DFT results

Task: estimate the r2SCAN+rVV10 result for hexafluoroacetylacetone (enol) adsorbed on bare monoclinic ZrO2(-111) (coverage 0.75 per nm², intact) (remark: at best metastable, as a reacted form is lower in r2SCAN+rVV10).
Answer: length of the shortest adsorbate-to-surface O-Zr bond 2.13 Å, length of the shortest adsorbate-to-surface F-Zr bond 2.48 Å, length of the shortest adsorbate-to-surface C-O bond 1.39 Å, largest-magnitude change in C-C bond length on adsorption (signed) 0.134 Å, largest C-O bond length change upon adsorption 0.133 Å and largest C-F bond length change upon adsorption 0.071 Å